Simulation summary

crystal & case & theory & remark & result \\
\hline
OH-terminated a-InGaZnO$_4$ (rearranged) after substitution of F for 3.4 OH per nm² & 1.16 nm² slab cell & rev-vdW-DF2//r2SCAN+rVV10 & one patch of a glass that a learned potential made & surface-modification-induced change in vacuum level relative to the electrostatic potential at the slab center 0.93 eV \\
a-SiO$_2$ slab with 4.1 surface OH per nm² & reaction [C2H3O2]* + HfCp2Me2 → Me* + [C2H3O2]Hf(C5H5)2Me (HfCp2Me2 = bis(cyclopentadienyl)dimethylhafnium) at a full inhibitor layer of acetic acid (bound by AcOH + OH* → C2H3O2* + H2O; 3.4 per nm²), in-plane cell area 1.45 nm² & r2SCAN+rVV10 & not checked against measurements; a higher saddle may lie on the way; an unconfirmed saddle; one patch of a glass that a learned potential made; the slab has a lower form & apparent activation energy relative to the separated reactants 0.30 eV; E$_{TS}$ − E$_{IS}$, with the adsorbed state as initial state (IS) 1.10 eV \\